At the HSE06 hybrid DFT level, a near-interface O vacancy in a-Al₂O₃/β-Ga₂O₃(2̄01) (z = 5.0 Å into a-Al₂O₃ (z = 0 at interface 1), bonding neighbors: 3 Al) (remark: one site in one model; one charge is only metastable; a lower structure may be missing; this method missed its lab check) shows a transition level above valence band of β-Ga2O3 (+2/+1) of 4.99 eV, a transition level below conduction band of β-Ga2O3 (+2/+1) of -0.80 eV, a transition level above valence band of amorphous Al2O3 (+2/+1) of 4.31 eV, a transition level below conduction band of amorphous Al2O3 (+2/+1) of 1.12 eV, a transition level above valence band of β-Ga2O3 (+2/0) of 4.53 eV and a transition level below conduction band of β-Ga2O3 (+2/0) of -0.34 eV.
At the TASK level, a near-interface O vacancy in a-SiO₂/β-Ga₂O₃(010) (z = 5.8 Å into a-SiO₂ (z = 0 at interface 1), bonding neighbors: 2 Si) (remark: one site in one model; a metastable level in HSE06; includes a wider rearrangement of the stack; not converged with the cell's size; the same calculation in HSE06 missed its lab check) shows a transition level above valence band of β-Ga2O3 (+2/+1) of 2.22 eV.